Sr₂Pt₄CuAl₃ in P4̄m2, no. 115, point defect V_{Al}× (4-fold site), 30-atom cell, from the pure elements; HSE06 (remark: doubtful: it includes the strain energy of another functional's geometry); formation energy 1.86 eV